Simulation summary

Compound	Space group	Theory	Result
Cs$_{2}$ReO$_{2}$F$_{4}$	C2/m	HSE06	largest absolute integrated magnetization in any Re atomic sphere 0.44 μ_B
NbFe4Cu	F-43m	r2SCAN	net magnetic moment μ 1.3 Bohr magnetons per atom